Calculated properties

PBEsol ΔSCF on r2SCAN+rVV10 geometries predicts that a surface Hf atom (bonded to 6 O, and to N of the adsorbate; 3.3 Å below the adsorbate-free surface's top heavy atom) beside intact adsorbed 1,2,4-triazole on am-HfO2 with a surface OH concentration of 6.7 per nm² (coverage 0.84 × 10¹⁴ cm⁻²) (remark: its lab check passed, but had no case like this; one small patch, and a learned potential made the glass; less sure for a transition metal in a compound) has a Hf 4f7/2 core-level shift with respect to the substrate line of 0.27 eV.